{"compound": "La3SnC", "space_group": "Pnma, no. 62", "method": "r2SCAN meta-GGA", "V/N [Å³/atom]": 28.3}
{"compound": "Ba2CeNbN4", "space_group": "P4/nmm, no. 129", "method": "r2SCAN meta-GGA", "heat of formation [eV/atom]": -1.27}
{"compound": "TaTe2", "space_group": "P-1, no. 2", "method": "r2SCAN+D4", "bulk modulus B_0 [GPa]": 29}
{"compound": "CaPd9Hg2", "space_group": "R-3m", "system": "(0001) surface", "method": "r2SCAN meta-GGA", "E_surf [J/m2]": 0.99}
{"compound": "Cd2Sn2TeI6", "space_group": "P-3m1, no. 164", "method": "G₀W₀@r2SCAN (with r2SCAN's spin-orbit coupling added)", "theoretical direct bandgap E_g,dir (G0W0 with SOC) [eV]": 1.53, "theoretical energy difference between the lowest direct and fundamental quasiparticle gaps (G₀W₀ including spin–orbit coupling) [eV]": 0.00}
{"compound": "BiCdO2Cl", "space_group": "P4mm, no. 99", "method": "r2SCAN+D4", "bulk modulus B_0 [GPa]": 59}
{"compound": "KSrSc6Au8Ge8", "space_group": "P3", "method": "r2SCAN meta-GGA", "net spin moment [Bohr magnetons per atom]": 0.00}
{"compound": "Hf3Sn2B3", "space_group": "P-6m2", "method": "DFT (PBEsol)", "net spin moment [Bohr magnetons per atom]": 0.00}